- Sn4As3S in Cmmm, neutral interstitial B atom (B_i), 32-atom cell, from the pure elements: r2SCAN formation energy E_f 1.7 eV
- strontium tin sulfide (SrSnS2) in Cm, (010) facet, 8.8 Å film: HSE06 calculated minimum vertical band gap 1.412 eV
- magnesium titanium carbide (MgTi2C) in P63/mmc: r2SCAN atomic volume 15 Å³ per atom
- Y-Cu-In compound Y5CuIn4 in P4/mmm: PBEsol elastic constant C33 88.95 GPa, elastic constant C44 49.58 GPa, Poisson's ratio (Hill) 0.287, vL (polycrystal) 4.096 km s⁻¹, speed of sound (shear waves, polycrystal) 2.240 km s⁻¹, elastic Debye temperature θD 256.4 K
- cobalt rhodium fluoride (CoRhF6) in R-3: r2SCAN net magnetic moment μ 0.5 μB per atom
- magnesium mercury telluride (Mg3HgTe4) in P-43m, Br incorporated on the Te sublattice (Br_Te), 1 in 16: PBEsol substitutional energy -0.1 eV
- Mo-Ru-Ni compound MoRu2Ni in Imm2, (100) facet, 4.1 Å film: HSE06 (remark: doubtful) density of states within about 0.2 eV of the Fermi energy 0.704 states/eV per atom
- In3Ga5As7Sb in P1, Al substituting for Ga (site 2 of 5), 1 in 10: rVV10 calculated HOMO-LUMO gap 0.000 eV
- lithium vanadium fluoride (Li2VF6) in P42/mnm, neutral Li interstitial (Li_i), 36-atom cell, from the pure elements: HSE06 (remark: doubtful: it includes the strain energy of another functional's geometry) formation energy E_f -2.6 eV
- SnZnAg2STe3 in Cm, As incorporated on the Te sublattice (As_Te) (site 2 of 2), 1 in 12: MACE-MPA-0 (machine-learned potential) substitutional energy 0.7 eV
- magnesium cadmium zinc telluride (Mg2CdZnTe4) in Cm: LDA (remark: doubtful: it includes the strain energy of another functional's geometry) ΔEf -0.6 eV atom⁻¹
- Fe-Co-Pt compound Fe3Co4Pt in I4/mmm, neutral Fe antisite on the Pt site (Fe_Pt), 32-atom cell: PBEsol (remark: doubtful: the result may have an error that comes from the set-up or the analysis) average outward relaxation of the first-neighbor shell around the defect -0.037 Å
- hafnium aluminum nitride (Hf6Al2N) in Fm-3m, (111) facet, 10.0 Å film: PET-OMat-S (machine-learned potential) E_surf 1.6 J/m^2
- Zn2Pt16Si9 in Cm, middle pair: SevenNet-l3i5 (machine-learned potential) E_int of the pair (< 0 for attraction) -0.121 eV
- Mo4WS4Se6, As incorporated on the S sublattice (As_S) (site 4 of 4) in a sheet, 25% As: HSE06 (remark: doubtful) largest local magnetic moment (spin contribution) 0.000 μ_B
- Zr5N5O2 in C2/m, neutral Zr vacancy (V_Zr) (next to 5 N and 2 O), 36-atom cell, from the pure elements: MACE-MPA-0 (machine-learned potential) formation energy E_f 6.0 eV
- TaFeRhZn in F-43m, (110) surface, 8.5 Å film: PBEsol density of states within about 0.2 eV of the Fermi energy 0.702 states/eV per atom, spin polarization near EF -40.82 %, largest local magnetic moment (spin contribution) 1.655 μ_B
- BaPt4Si4 in I4/m, (100) surface, 8.4 Å film: HSE06 density of states within about 0.2 eV of the Fermi energy 0.276 states/eV per atom
- Yb-Pd-Cu compound YbPdCu4 in F-43m: HISS density of states within about 0.4 eV of the Fermi energy 0.225 states/eV per atom
- TiVCl6 in C2/m, Cd substituting for V, 1 in 4: PET-OMat-S (machine-learned potential) (remark: doubtful: it includes the strain energy of another functional's geometry) substitutional energy 1.0 eV
- In-Sn compound InSn in I41/amd: r2SCAN (remark: doubtful) density of states within about 0.2 eV of the Fermi energy 0.450 states/eV per atom
- Ta-Nb compound Ta11Nb in C2/m: r2SCAN+SOC density of states within about 0.4 eV of the Fermi energy 1.320 states/eV per atom
- Hf2NbPd9 in P4/mmm, Zr substituting for Hf, 1 in 4: PBEsol density of states within about 0.4 eV of the Fermi energy 0.776 states/eV per atom
- anti-CdI2-type Ti2O in P-3m1, N substituting for O, 11.1% N: r2SCAN a-axis length 2.960 Å, unit cell dimension c 4.796 Å, average nearest-neighbor distance at the 6-coordinate dopant site 2.096 Å, ΔV/V (per-atom volumes) 0.192 %
- silver indium telluride (AgIn5Te8) in P-42m, I incorporated on the Te sublattice (I_Te) (next to 1 Ag and 2 In), 1 in 16: SCAN+rVV10 (remark: doubtful: it includes the strain energy of another functional's geometry) substitutional energy 0.1 eV
- lanthanum cobaltite(100) slab in Pnma, 10.6 Å film: HSE06 largest local magnetic moment (spin contribution) 1.892 μ_B
- Ba-La-Ag compound Ba2LaAg6 in P6/mmm: PBEsol density of states within about 0.2 eV of the Fermi energy 0.608 states/eV per atom, G_Hill 16.80 GPa, E_VRH 44.85 GPa, elastic constant C11 86.52 GPa, elastic constant C12 55.20 GPa, elastic constant C13 31.45 GPa
- Y-Pt-In compound Y2PtIn in P4/mmm, (110) facet, 12.5 Å film: HISS calculated bandgap 0.0 eV
- Mg-Ir-Al compound Mg2Ir2Al in Immm, (010) facet, 5.6 Å film: r2SCAN average distance from each atom to its closest neighbor 2.471 Å, vertical distance between the film's topmost and bottommost nuclei 4.435 Å, shortest interatomic distance 2.343 Å
- Ni in Fm-3m, Nb substituting for Ni, 1 in 27: PBEsol substitutional energy -0.9 eV
- cerium monosilicide(010) slab in Pnma, 3.8 Å film: r2SCAN+SOC electron affinity (EA) 2.7 eV
- Zn-Al compound Zn2Al7 in P-31m, (10-10) facet, 12.7 Å film: HSE06 (remark: doubtful: it includes the strain energy of another functional's geometry) E_surf 1.0 J/m^2